Calculated properties

When cubic Laves phase YIr₂ is calculated with GGA-PBEsol, the density is 14.95 g cm⁻³, the signed distance to the hull of all other phases (positive above) is -164 meV atom⁻¹ and the D(E_F) is 0.55 per eV per atom.
When the scandium indium oxide Sc₂In₄O₉ [P-3c1, #165] is calculated with r²SCAN, the electronic part of the relative permittivity at the r²SCAN level is 4.33.
When La₃Zn₂Sn₂ intermetallic [Immm, #71] is calculated with GGA-PBEsol, the atomic volume is 27.4 Å³/atom.
We ran r2SCAN+rVV10 on Cd4ZnTe5 [R3m] and found that its interband spacing to the next-higher band at the electron band edge is 0.67 eV, its closest approach in energy of the top valence band to the next lower band around the VBM is 0.00 eV, its minimum eigenvalue of the hole effective-mass tensor is 0.49 m_e, its largest principal effective mass of holes is 1.67 m_e, its abs(E_v↑ − E_v↓) is 0.00 eV and its VB1–VB2 splitting at the VBM is 0.00 eV.
We ran r²SCAN on ZrCoZn intermetallic [Imma, #74] and found that its maximum on-site magnetic moment is 1.67 μ_B, its saturation magnetic polarisation J_s is 0.22 T, its absolute spin polarisation at the Fermi level is 4 % and its energy of the lowest non-ferromagnetic order relative to the ferromagnetic state is 45 meV per magnetic atom.
We ran GGA-PBEsol on spinel CdRh₂O₄ and found that its density is 7.56 g cm⁻³ and its signed distance to the hull of all other phases (positive above) is 3 meV atom⁻¹.
We ran r2SCAN+U on La4MgMo2O12 [C2/m] and found that its density is 5.76 g cm⁻³ and its signed distance to the hull of all other phases (positive above) is 108 meV atom⁻¹.
We ran r²SCAN on pyroxene SrCoGe₂O₆ and found that its compression modulus is 111 GPa.
When the hafnium tin oxide Hf₃SnO₈ [P2, #3] is calculated with HSEsol, the computed direct band gap is 5.71 eV, the computed band gap with SOC is 5.59 eV, the density is 9.10 g cm⁻³ and the signed distance to the hull of all other phases (positive above) is 44 meV atom⁻¹.
When TlSeS₂ [P1, #1] is calculated with HSE, the computed direct band gap is 1.86 eV and the computed band gap with SOC is 1.35 eV.
When the actinium manganese oxide Ac₂MnO₅ [Pnma, #62] is calculated with r2SCAN+rVV10, the atomic volume is 13.3 Å³/atom.
We ran RPA on RPBE's orbitals, for r2SCAN+rVV10's lowest face on the barium hafnium titanium oxide Ba₂HfTiO₆ [P4mm, #99] and found that its surface energy in the random phase approximation is 1.28 J/m2.
We ran HSE on CdSc₂S₄ thiospinel and found that its computed direct band gap is 1.97 eV and its computed band gap with SOC is 1.94 eV. Experiment gives it an optical gap of 2.3 eV (spinel, optical absorption) and a band gap of 2.3 eV (spinel).
When the (001) surface plane of hafnium gallium antimonide Hf₂GaSb₃ [P-4m2, #115] (slab: large) is calculated with the study of adsorption in HSE06+D4 (starting from r2SCAN's structures), the H adsorption energy (HSE06+D4) is -0.05 eV.
When CoRu intermetallic [Pmma, #51] is calculated with r²SCAN, the compression modulus is 249 GPa.
We ran HSE on thiospinel magnesium thiochromite and found that its computed VBM–CBM gap is 2.40 eV.
We ran r²SCAN on the titanium cadmium nitride Ti₂CdN [P6₃/mmc, #194] (ISPIN = 1) and found that its atomic volume is 14.2 Å³/atom.
We ran r²SCAN on the (114) surface plane of platinum gold hydride Pt₂AuH₂ [I4/mmm, #139] (remark: on (114), nearest to Pt) and found that its H₂ dissociation barrier relative to the adsorbed molecule at the r2SCAN level is 0.01 eV and its E_FS(H₂ dissociation, adjacent fragments, r²SCAN) is -0.50 eV.
When PuHgBi₂ intermetallic [P4/mmm, #123] is calculated with r²SCAN, the enthalpy of formation is -0.41 eV/atom.
When Mn₂Te₃O₈ [C2/c, #15] is calculated with HSE, the computed direct band gap is 3.47 eV.
When BaPtBi intermetallic [Pnma, #62] is calculated with r2SCAN+rVV10, the atomic volume is 27.7 Å³/atom.
We ran r²SCAN on the beryllium nickel nitride BeNi₃₂N₁₆ [I4/mmm, #139] (ISPIN = 1) and found that its computed VBM–CBM gap is 0.00 eV.
We ran r²SCAN on YZrMn4Ge4 [P4/mmm] and found that its maximum on-site magnetic moment is 3.41 μ_B, its saturation magnetic polarisation J_s is 0.00 T, its absolute spin polarisation at the Fermi level is 0.00 % and its energy of the lowest non-ferromagnetic order relative to the ferromagnetic state is -33 meV per magnetic atom.
When the copper mercury indium telluride CuHgInTe₃ [Cm, #8] is calculated with r2SCAN+rVV10, the compression modulus is 48 GPa.
We ran r²SCAN on the uranium aluminum germanide UAlGe₂ [P4/mmm, #123] and found that its maximum on-site magnetic moment is 1.88 μ_B, its saturation magnetic polarisation J_s is 0.00 T, its absolute spin polarisation at the Fermi level is 0.00 % and its energy of the lowest non-ferromagnetic order relative to the ferromagnetic state is -85 meV per magnetic atom.
When Y2MnFeO6 [P21/c] is calculated with r2SCAN+U, the atomic volume is 11.3 Å³/atom.
We ran r2SCAN+U on the (10-12) surface of LaFeTeO6 [P-31c] and found that its adsorption energy for NH₃ bound to a cationic metal or metalloid centre is -1.24 eV.
We ran r2SCAN+U, scaled to measurement on the potassium magnesium fluoride K₂MgF₄ [I4/mmm, #139] and found that its Mn²⁺ emission energy (r2SCAN+U) is 1.94 eV.
We ran the study of doping limits (r2SCAN, against HSE06's band edges) on the lithium strontium arsenide LiSrAs [Pnma, #62] and found that its n-type Fermi-level limit below E_C is -0.08 eV and its p-type pinning energy relative to the VBM is -0.76 eV.
We ran r²SCAN on the D022 TaPd₃ (114) surface [I4/mmm, #139] and found that its WF is 4.52 eV.
We ran HSE06, as a correction to r2SCAN+rVV10 on the (100) surface plane of scandium carbide Sc₄C₃ [I-43d, #220] (atoms: as cut) and found that its IP (HSE06) is 3.90 eV and its HSE06 electron affinity is 3.03 eV.
We ran r²SCAN on KLaTe4 [P4/nbm] (elements: metals) and found that its formation energy of the most stable exchange antisite pair is 1.49 eV.